DFT results

calcium bromide chloride (P2/m, #10) by DFT-LDA (remark: doubtful: it includes the strain energy of another functional's geometry) -> energy of mixing from CaBr2 and CaCl2 in the Pnnm structure 4.827 meV/atom